{"compound": "tetragonal Rb₂PdH₄", "space_group": "P4₂/mnm", "method": "SevenNet-l3i5 (machine-learned potential)", "bulk modulus B [GPa]": 16}
{"compound": "tetragonal Sc₅GeTe₄", "space_group": "I4/m", "method": "r²SCAN", "theoretical band gap [eV]": 0.00}
{"compound": "orthorhombic NbSe₅", "space_group": "Cmcm", "system": "sheet, N = 2 layers", "method": "r2SCAN+D3(BJ)", "density of states within about 0.2 eV of the Fermi energy [states/eV per atom]": 0.299}
{"compound": "Mn8Co", "space_group": "I4/mmm", "method": "PBEsol", "remark": "not the ground state; doubtful", "atomic volume [Å³ per atom]": 10.3}
{"compound": "CoCu5Sn6", "space_group": "R-3", "system": "(11-20) surface, 10.6 Å film", "method": "BEEF-vdW", "remark": "doubtful", "density of states within about 0.2 eV of the Fermi energy [states/eV per atom]": 0.635}
{"compound": "rhombohedral FeZnSn₂O₆", "space_group": "R3", "system": "neutral missing iron atom (V_Fe), calculated in a cell of 40 atoms", "method": "BEEF-vdW", "density of states within about 0.4 eV of the Fermi energy [states/eV per atom]": 0.199, "spin polarisation in the vicinity of the Fermi level [%]": -99.49, "total spin magnetic moment of the cell [Bohr magnetons]": 14, "max. atomic spin moment ms [Bohr magnetons]": 3.893}
{"compound": "trigonal Nb₅WC₃N₃", "space_group": "P3m1", "method": "r²SCAN", "lattice parameter a [angstrom]": 2.978, "unit-cell edge length c [angstrom]": 17.21}
{"compound": "CaO₄Cl₂", "system": "neutral missing oxygen atom (V_O) in a sheet, 28-atom cell, μi = μi(pure element)", "method": "HSE06", "remark": "doubtful: it includes the strain energy of another functional's geometry", "E_form [eV]": 0.15}
{"compound": "tetragonal BaPdRhGe₂", "space_group": "I4̄m2", "system": "neutral hydrogen at an interstitial site (Hᵢ), 25-atom cell, μi = μi(pure element)", "method": "r2SCAN+SOC", "remark": "doubtful: it includes the strain energy of another functional's geometry", "E_form [eV]": 0.50}
{"compound": "rhombohedral Zn₆InGa₈", "space_group": "R3̄", "system": "(0001) facet, t_film = 9.4 Å", "method": "LDA", "remark": "doubtful: it includes the strain energy of another functional's geometry", "surface energy per unit area [J/m²]": 0.73}
{"compound": "orthorhombic CsPSSe₂", "space_group": "Immm", "method": "SevenNet-0 (machine-learned potential)", "formation energy [eV atom⁻¹]": -0.63}
{"compound": "VAl₅", "system": "(10-10) film, film thickness ca. 13 Å, Miller–Bravais indices {11-20} in the hexagonal parent, In substitution at the outermost Al positions", "method": "HSE06", "remark": "doubtful", "work function φ [eV]": 4.02}
{"compound": "ZrZn", "space_group": "Pm-3m", "method": "HSE06", "theoretical energy gap between occupied and unoccupied states [eV]": 0.000}
{"compound": "monoclinic MoNbAs₃", "space_group": "C2/m", "method": "MACE-MPA-0 (machine-learned potential)", "formation energy [eV atom⁻¹]": -0.37}
{"compound": "monoclinic Pt₅Cu", "space_group": "C2/m", "system": "(100) facet, t_film = 11.6 Å", "method": "r2SCAN+SOC", "remark": "doubtful: it includes the strain energy of another functional's geometry", "surface energy per unit area [J/m²]": 1.94}
{"compound": "triclinic CdZn₃Te₄", "space_group": "P1", "system": "gallium on the cadmium site (Ga_Cd), site fraction 1/4", "method": "r²SCAN", "lattice parameter a [angstrom]": 4.380, "unit-cell parameter b [angstrom]": 7.651, "unit-cell edge length c [angstrom]": 7.623, "⟨d⟩ from the doped site to its 4 NNs [angstrom]": 2.748, "atomic volume change ΔΩ/Ω0 [%]": -0.025}
{"compound": "triclinic Sc₃Pt₇Si₄", "space_group": "P1̄", "method": "mBEEF", "density of states within about 0.4 eV of the Fermi energy [states/eV per atom]": 0.417}
{"compound": "hexagonal Ti₃Co₂Al₃", "space_group": "P6̄2m", "system": "neutral titanium-on-aluminum antisite defect (Ti_Al), calculated in a cell of 24 atoms", "method": "PBEsol", "density of states within about 0.4 eV of the Fermi energy [states/eV per atom]": 0.808}
{"compound": "monoclinic BaCuCrTeS₂", "space_group": "P2₁/m", "method": "PBE0", "remark": "doubtful: it includes the strain energy of another functional's geometry", "formation energy referenced to the P21/m phases of BaCuCrTe₃ and BaCuCrS₃ [meV atom⁻¹]": 40.66}
{"compound": "rhombohedral CoNiCu₂", "space_group": "R3m", "method": "SOGGA", "net magnetic moment μ [μB/atom]": 0.55}
{"compound": "orthorhombic Ni₅Al", "space_group": "Pmmn", "method": "HSE06", "remark": "doubtful: it includes the strain energy of another functional's geometry", "formation energy [eV atom⁻¹]": -0.28}
{"compound": "monoclinic Y₄HfC₃N₂", "space_group": "Cm", "method": "r²SCAN", "calculated density [g/cm^3]": 6.689, "mean nearest-neighbour distance [angstrom]": 2.349, "lattice parameter a [angstrom]": 10.98, "unit-cell parameter b [angstrom]": 4.922, "unit-cell edge length c [angstrom]": 7.741, "angle β between the conventional lattice vectors a and c [deg]": 134.8}
{"compound": "ZrTi₂Sn₂Se₁₀", "system": "neutral missing selenium atom (V_Se) (next to 1 Sn and 2 Ti) in a sheet, calculated in a cell of 30 atoms", "method": "PBEsol", "remark": "doubtful", "work function φ [eV]": 5.22}
{"compound": "monoclinic LaPdCuSn₂", "space_group": "P2₁/m", "system": "(100) facet, t_film = 9.1 Å", "method": "HSE06", "remark": "doubtful: it includes the strain energy of another functional's geometry", "surface energy per unit area [J/m²]": 1.06}
{"compound": "cubic Fe₄Cu₃CdO₁₂", "space_group": "Im3̄", "system": "neutral missing iron atom (V_Fe), calculated in a cell of 40 atoms", "method": "GAM", "density of states within about 0.4 eV of the Fermi energy [states/eV per atom]": 0.332, "spin polarisation in the vicinity of the Fermi level [%]": -14.13, "total spin magnetic moment of the cell [Bohr magnetons]": 22.99, "max. atomic spin moment ms [Bohr magnetons]": 3.707}
{"compound": "monoclinic Ta₄MoSSe₉", "space_group": "Cm", "system": "bismuth on the selenium site (Bi_Se) (site 9 of 9), site fraction 1/27", "method": "r2SCAN+D3(BJ)", "lattice parameter a [angstrom]": 5.915, "unit-cell parameter b [angstrom]": 3.415, "unit-cell edge length c [angstrom]": 32.13, "⟨d⟩ from the doped site to its 3 NNs [angstrom]": 2.870, "atomic volume change ΔΩ/Ω0 [%]": 0.813}
{"compound": "hexagonal Mg₄Pt₂InAl", "space_group": "P6̄m2", "system": "tin on the indium site (Sn_In), site fraction 1/4", "method": "r²SCAN", "lattice parameter a [angstrom]": 4.497, "unit-cell edge length c [angstrom]": 8.542, "⟨d⟩ from the doped site to its 3 NNs [angstrom]": 2.571, "atomic volume change ΔΩ/Ω0 [%]": -0.057}
{"compound": "monoclinic PtNiSi₂", "space_group": "P2₁/m", "method": "r²SCAN", "average distance d_avg from Pt to the 10 nearest atoms [angstrom]": 2.622}
{"compound": "tetragonal SnGeSi₄", "space_group": "I4̄m2", "system": "(100) facet, slab thickness 8.0 Å, H-passivated", "method": "PBEsol", "electron affinity χ [eV]": 3.63}
{"compound": "Zr6FeGa2", "space_group": "P-62m", "system": "neutral Ga vacancy, 27-atom cell, from the pure elements", "method": "MACE-MPA-0 (machine-learned potential)", "E_form [eV]": 2.97}
{"compound": "rhombohedral Sb₂Se₂Te", "space_group": "R3m", "method": "r2SCAN0", "theoretical max. energy gap near EF [eV]": 1.389, "theoretical energy gap between occupied and unoccupied states [eV]": 1.389}
{"compound": "Zr3SnO8", "space_group": "P-43m", "method": "r²SCAN", "polycrystalline P-wave velocity [km s⁻¹]": 6.806, "vt (polycrystal) [km s⁻¹]": 2.826, "θD from the mean sound velocity [K]": 424.7}